Calculated properties

AM05 run on barium strontium calcium fluoride (Ba3SrCa2F6) in #12 (remark: doubtful: it includes the strain energy of another functional's geometry) finished: mixing energy relative to BaCaF2 and BaSrF2 in the R-3m structure = 2.016 meV per atom